Calculated properties

Crystal & Symmetry & System & Functional & Remark & Calculated bandgap energy [eV] \\
\hline
orthorhombic MgCaGe & No. 62 & - & MS-PBEl & doubtful: the gap is so narrow that the bands may be crossed or inverted & 0.04 \\
tetragonal AlLuH$_5$F & No. 107 & - & hybrid DFT (HSE06) & - & 3.93 \\
monoclinic Ga$_2$Cs$_2$As$_2$O & No. 12 & - & HISS+SOC & - & 1.87 \\
rhombohedral PdIr$_2$Y$_4$(10-11) surface & No. 166 & 8.2 Å thick film & optB88-vdW & - & 0.00 \\
Mn$_2$WTa$_3$ & - & film, in (101) orientation,, ~12 Å thick ({310} of the parent cubic lattice), outermost Mn replaced by Fe & HISS & - & 0.00 \\
rhombohedral LaCaAsSe(11-20) surface & No. 160 & 10.7 Å thick film & HISS & - & 1.37 \\
monoclinic BiAs$_3$Se$_6$(100) surface & No. 11 & 21.9 Å thick film & DFT-PBEsol & - & 0.35 \\
MoSn4S10 & C2/m & sheet, 1 layer & hybrid DFT (HSE06) & doubtful & 0.52 \\
tetragonal CoCr$_2$B$_2$(101) surface & No. 127 & 7.8 Å thick film & PBEsol+DMFT & - & 0.00 \\
cubic Lu$_8$CNO$_6$ & No. 225 & - & hybrid DFT (HSE06) & - & 0.00 \\
monoclinic ZnSn$_4$MgO$_6$ & No. 8 & - & HISS & - & 1.44 \\
LaTl5Te4 & C2/m & - & OFR2 & - & 1.07 \\
V2ZnN & P63/mmc & - & hybrid DFT (HSE06) & - & 0.00 \\
orthorhombic Ga$_4$CoIrSc$_2$(010) surface & No. 38 & 8.1 Å thick film & DFT-PBEsol & - & 0.00 \\
orthorhombic NiTeO$_4$ & No. 74 & - & hybrid DFT (HSE06) & not the ground state & 2.84 \\
orthorhombic NbW$_2$TiO$_8$(100) surface & No. 65 & 10.1 Å thick film & hybrid DFT (HSE06) & - & 0.00 \\